Calculated properties

Sc2GeTe (space group #194) by MS-PBEl → N(E) within ~0.2 eV of E_F 0.184 states/eV per atom
Ni3Al2 (100) surface (space group #43), film 8.4 angstroms in thickness by HSE → N(E) within ~0.2 eV of E_F 0.397 states/eV per atom
Ru5Pt4 (space group #139), Au_Pt, 1 in every 12 substituted by MACE-MPA-0 (machine-learned potential) → substitution energy 0.97 eV
Sn3Si3N8 (space group #174), Bi_Si, 1 in every 6 substituted by r²SCAN (remark: doubtful) → total magnetic moment per cell 0.333 Bohr magnetons, largest single-site spin moment (m_max) 0.077 Bohr magnetons